First-principles data

Calculations on Co5MoRuTa in P4/mmm with MACE-MPA-0 (machine-learned potential) yield a heat of formation of -0.12 eV/atom. Calculations on PuIn3 in Pm-3m with PBEsol+SOC (remark: not the ground state) yield a D(E) averaged from about 0.2 eV below to about 0.2 eV above E_F of 1.881 states/eV per atom, a highest spin magnetic moment among all atomic sites of 4.780 μ_B and a maximum on-site orbital magnetic moment (absolute value) of 2.660 μ_B. Calculations on CrPdPtRh in P4mm ((100) in-plane biaxial strain of -1.5%) with r²SCAN yield a mean atomic volume of 14.0 Å³ per atom. Calculations on Mn3CoGa4 in P4/mmm with GGA-PBEsol yield a magnetic moment of 0.89 μ_B/atom. With PET-OMat-S (machine-learned potential), we obtain for PRu6Sn5 in Immm a wavenumber of the lowest-lying optical phonon at the Brillouin zone centre (negative if imaginary) of -107.8 1/cm. With v2-sregTM, we obtain for Co2FeNi4Pt in Pmmm a magnetic moment of 1.18 μ_B/atom. Calculations on AuIn2Sc3 in P4/mmm with SOGGA yield a wavenumber of the lowest-lying optical phonon at the Brillouin zone centre (negative if imaginary) of 64.43 1/cm. With SevenNet-l3i5 (machine-learned potential), we obtain for GeSc2Se in Pmmm a configurational energy (Pmmn ordering taken as zero) of 3.103 meV per atom.